Calculated properties

| compound | space group | theory | magnetic moment [μB per atom] |
|---|---|---|---|
| WBSe3 | P-3m1, no. 164 | rev-vdW-DF2 | 0.00 |
| Ta2PtSe7 | C2/m, no. 12 | r²SCAN+rVV10 | 0.00 |
| Ba18NiHf8O36 | I4/mmm, no. 139 | r²SCAN+U | 0.00 |
| V7SiO20 | P1, no. 1 | r²SCANh | 0.00 |